First-principles data

crystal & space group & system & functional & remark & result \\
\hline
the Σ43 (335)[1-10] symmetric tilt grain boundary in rock-salt TiN & - & - & r2SCAN & not checked against measurements & grain-boundary energy γ$_{GB}$ 2.582 J/m2; area-normalised excess volume 0.38 angstrom \\
initially unpassivated InP(110) with fluorine adsorbed to an areal density of 1.4 atoms/nm² & - & reaction HF(g) → F(surface) + 1/2 H2(g), 1.47 nm² surface cell & r2SCAN+rVV10 & this method missed its lab check on metals & avg. reaction energy, zero to current coverage -0.31 eV \\
bare In0.5Ga0.5As(110) & - & etch step HBr(g) → Br (on 1 Ga) + H (on 1 As) (HBr splitting its H-Br bond, starting over Ga and As), 1.46 nm² cell & RPBE//r2SCAN+rVV10 & not checked against measurements; the alloy is an ordered stand-in & ΔE$_{ads}$ before reaction (negative if bound) 0.08 eV; energy of the product relative to the separated reactants -0.68 eV; energy of the lowest-lying product found for the same dissociation relative to the separated reactants (connectivity may differ from that written) -0.86 eV \\
reaction Ru(PhEt)(chd)* → Ru(chd)* + PhEt* on Ru(0001) precovered with 10.1 H per nm² & - & 1.59 nm² cell, PhEt: ethylbenzene, chd: 1,3-cyclohexadiene & harmonic transition-state theory on rev-vdW-DF2 & this method missed its lab check on clean surfaces' barriers; the search may have missed a lower arrangement of the layer; the path may rise further; only an estimate, as no saddle converged; may be too fast, as any rise to the separated fragments isn't counted & log10 of the forward rate coefficient in s⁻¹ at 200 °C -1.2; log10 of the forward rate coefficient in s⁻¹ at 300 °C 1.2; log10 of the forward rate coefficient in s⁻¹ at 400 °C 2.9 \\
amorphous In-Ga-Zn-O (In:Ga:Zn = 3:1:2) & - & O atom (bonded to 2 In and 2 Zn; 3.76 Å from the defect) at interstitial H (charge +1; as a hydroxyl; nearest metals In at 2.6 Å, In at 2.6 Å, In at 2.7 Å, In at 3.1 Å and In at 3.3 Å) & r2SCAN & such values missed their lab check; a learned potential made the glass & ¹⁷O quadrupole coupling constant (C_Q) -2.99 MHz; asymmetry η$_{Q}$ of the quadrupole coupling tensor 0.35 \\
Ti$_{2}$N & P4$_{2}$/mnm & lithium diffusion via vacancies, Ti sublattice, paired with V_Ti, rich limits at the elemental references or the onset of spontaneous vacancy formation, other compounds not considered & PBEsol on r2SCAN geometries & the same calculation in r2SCAN missed its lab check; diffusion in real samples may be far faster & diffusion activation energy at the equilibrium vacancy concentration under Ti-rich conditions 6.13 eV; diffusion activation energy at the equilibrium vacancy concentration under N-rich conditions 3.92 eV \\
perovskite-phase CaHfO$_{3}$ & - & biaxially strained (111) film, ε = 0%, space group P21/c & DD-PBE0 on r2SCAN+rVV10 geometries & not checked against measurements & computed electronic band gap 6.60 eV \\
freestanding monolayer 2H-WSe$_{2}$ with CO at the Se site & - & - & HSE06 & a lower bound, as the guest's own compounds aren't counted; not checked against measurements & formation energy for q = 0, W-rich, with μ_C set by graphite and μ_O by O$_{2}$ gas 0.26 eV; formation energy for q = 0, Se-rich, with μ_C set by graphite and μ_O by O$_{2}$ gas 1.23 eV \\
the gas-phase dissociative ionization e⁻ + CF2ClCF2Cl → CF2ClCFCl⁺ + F + 2 e⁻ & - & parent molecule: 1,2-dichlorotetrafluoroethane & ωB97M-V//ωB97X-D3(BJ) & - & thermodynamic energy threshold E$_{thr}$ at 0 K 13.57 eV \\
amorphous In-Ga-Zn oxide (In:Ga:Zn = 1:1:2) & - & Zn atom (bonded to 5 O; 2.59 Å from the defect) at interstitial H (charge +1; as a hydroxyl; nearest metals Ga at 2.4 Å, Zn at 2.6 Å, Zn at 2.8 Å, Ga at 2.8 Å and In at 3.0 Å) & r2SCAN & such values missed their lab check; a learned potential made the glass & ⁶⁷Zn quadrupole coupling C_Q (eQV_zz/h) -20.3 MHz; asymmetry η$_{Q}$ of the quadrupole coupling tensor 0.76 \\
TaRuTe$_{4}$ & Pmn2$_{1}$ & r2SCAN-relaxed structure, a < b < c & PBEsol + Boltzmann transport with a constant relaxation time & the same calculation in r2SCAN missed its lab check on Hall coefficients for a constant mean free path; without dispersion, so weakly bound layers or chains may lie too far apart; a component's sign depends on the scattering that is assumed; so anisotropic that a polycrystal's value can lie far from the mean & low-field ordinary Hall constant at 295 K for a field applied along the a direction (positive if hole-like) 61.0 ×10⁻¹⁰ m³/C; weak-field ordinary Hall coefficient at 295 K with the magnetic field along the b axis 17.2 ×10⁻¹⁰ m³/C; ordinary weak-field Hall coefficient at 295 K with the field along the c axis (negative for electron-like carriers) 5.35 ×10⁻¹⁰ m³/C; directional mean of the ordinary Hall coefficient for ω$_{cτ}$ ≪ 1 at 295 K (R$_{H}$ < 0 for electrons) 27.8 ×10⁻¹⁰ m³/C \\
adsorbed CH$_{3}$NHCHCH$_{2}$ on Rh(111) & - & - & rev-vdW-DF2 & - & nearest surface Rh distance from adsorbate C 2.14 angstrom; nearest surface Rh distance from adsorbate N 2.14 angstrom; carbon–carbon bond length in the adsorbate 1.42 angstrom; longest intra-adsorbate C-N bond length 1.48 angstrom \\
the CsCl-type NiAl(110) / about 10 Å of melt-quenched W2N / CsCl-type NiAl(110) junction & - & mean of 3 small samples, listed from the bottom up, close-packed rows parallel & r2SCAN + Landauer transport & this method missed its lab check on sharp joins of pure metals; a learned potential made the glass; the film has reacted with the leads & specific resistance (resistance × area) 2.97 fΩ m² \\
reactant complex of the gas-phase ligand exchange ScCp3 + Al(CH3)3 → Sc(CH3)Cp2 + Al(CH3)2Cp & - & spin multiplicity 1 & PW6B95-D3(BJ)//ωB97X-D3(BJ) & not checked against measurements & enthalpy minus the summed enthalpies of the isolated reactants, all at 298 K -40.3 kJ mol⁻¹ \\
glassy Ga$_{2}$O$_{3}$ & - & O atom (neighbours Ga at 1.84 Å (which has 5 O), Ga at 1.93 Å (6 O), Ga at 2.12 Å (5 O), Ga at 2.15 Å (5 O)), no defects, quench #1, broadening = 1 eV, energy calibrated to expt. ZnO peak & r2SCAN with half a core hole & not checked against measurements; a learned potential made the glass & absolute height of the 1st of 3 peaks in the oxygen K-edge absorption spectrum 1.14 Mb; σ$_{peak}$ (O K-edge, 2nd of 3 peaks) 0.96 Mb; O K-edge absorption cross section at the 3rd of 3 peaks 1.14 Mb \\
reaction Ta(HN(CH3)2)(N(CH3)2)3(NH)* → Ta(N(CH3)2)3(NH)* + HN(CH3)2* on N-terminated ε-TaN(10-11) & - & - & optB88-vdW//rev-vdW-DF2 & the same calculation in rev-vdW-DF2 missed its lab check & forward barrier E$_{a}$,fwd, referenced to the adsorbed reactant 0.35 eV \\
Ni(CO)$_{3}$(ads) → Ni(CO)$_{2}$(ads) + CO(ads) on Ni(111) & - & - & harmonic transition-state theory on optB88-vdW//rev-vdW-DF2 & the same calculation in rev-vdW-DF2 missed its lab check on barriers; no saddle was found on the path; a reactant or product has no intact minimum & log10 of the reverse rate coefficient in s⁻¹ per surface site at 300 °C, for unit coverages of the reacting species 12.2 \\
Si & Fd-3m & ordered alloy with Sn on 1 of 8 Si sites, neutral Si7Sn cell of symmetry P-43m, in shear on (111) along [11-2], other stresses relaxed & r2SCAN & - & energy increase ΔE relative to the unsheared crystal at 21% shear strain 120.6 meV atom⁻¹; energy increase ΔE relative to the unsheared crystal at 24.5% shear strain 154.4 meV atom⁻¹; energy increase ΔE relative to the unsheared crystal at 28% shear strain 190.0 meV atom⁻¹; energy increase ΔE relative to the unsheared crystal at 31.5% shear strain 226.6 meV atom⁻¹; energy increase ΔE relative to the unsheared crystal at 35% shear strain 262.4 meV atom⁻¹ \\
GaN in the flat-layer P6_3/mmc-type hexagonal structure (planarity imposed), with Mg on 4.17% and Si on 4.17% of cation sites & - & unstressed, disorder represented by a single Ga$_{44}$Mg$_{2}$Si$_{2}$N$_{48}$ quasirandom cell & HSE06 on r2SCAN+rVV10 geometries & not checked against measurements & energy relative to the wurtzite-type (B4) structure 476.5 meV per formula unit \\
Pca2₁ Hf$_{0.5}$Zr$_{0.5}$O$_{2}$ with 6.25% Si on the cation sites & - & (111) growth plane, -2% biaxial strain, disorder represented by a single quasi-random Hf$_{15}$Zr$_{15}$Si$_{2}$O$_{64}$ supercell & r2SCAN+rVV10 & - & V per cation 32.76 Å^3; average anion off-centring along the polar direction, relative to the fluorite sites 0.220 angstrom; mean biaxial stress (tension positive) -6.6 GPa \\
Sb-substituted wurtzite AlN (16.7% cation-site substitution) & - & cell and ions relaxed to zero stress, one Al$_{40}$Sb$_{8}$N$_{48}$ SQS cell, single ferroelectric domain & PBEsol & not checked against measurements; the gap is narrow, which makes responses unsure & C11 293 GPa; C12 110 GPa; C13 95 GPa; C33 303 GPa; C44 83 GPa \\
HBr on Cl-terminated Si$_{0.5}$Ge$_{0.5}$(100)-(2×1), with one Cl per dimer atom & - & 0.82 intact molecules per nm² & ωB97M-V//r2SCAN+rVV10 & not checked against measurements; one random arrangement of the alloy & adsorption energy E$_{ads}$ (negative = exothermic) -0.17 eV \\
gas-phase electron-impact dissociative ionization e + InH$_{2}$(OH$_{2}$) → InH(OH$_{2}$)⁺ + H + 2e & - & - & CCSD(T)//ωB97X-D3(BJ) & not checked against measurements & thermodynamic energy threshold E$_{thr}$ at 0 K 8.71 eV \\
bare (110) face of RuAl & - & C atom (bonded to 3 H and O; C-O 1.42 Å; one of 3 alike) of intact adsorbed Ti(OMe)4, surface coverage 1.00 nm⁻² & r2SCAN ΔSCF on r2SCAN+rVV10 geometries & not checked against measurements & core-level C 1s binding-energy shift (relative to C bonded to 3 H and O in gaseous Ti(OMe)4, after adding the adsorbate-free surface's work function) -1.29 eV; initial-state part of the C 1s shift (relative to C bonded to 3 H and O in gaseous Ti(OMe)4, after adding the adsorbate-free surface's work function) 0.87 eV; final-state (screening) part of the C 1s shift (relative to C bonded to 3 H and O in gaseous Ti(OMe)4, after adding the adsorbate-free surface's work function) -2.16 eV \\